{"formula": "Si vacancy near the interface of SiO2 on 4H-SiC(11-20)", "case": "6.8 Å into the 4H-SiC from interface 2, at a site bonded to 4 C", "xc": "HSE06", "remark": "one site in one model; the defect moves or rebonds away from this site; this method missed its lab check", "vertical transition level for charge +1 to 0 above the VBM of 4H-SiC [eV]": 2.49, "relaxation energy after the vertical transition from charge +1 to 0 [eV]": 0.46, "vertical transition level for charge 0 to +1 above the VBM of 4H-SiC [eV]": 1.50, "relaxation energy after the vertical transition from charge 0 to +1 [eV]": 0.53, "mass-weighted atomic displacement on charge capture or emission, ΔQ (+1/0) [amu^½ Å]": 1.7}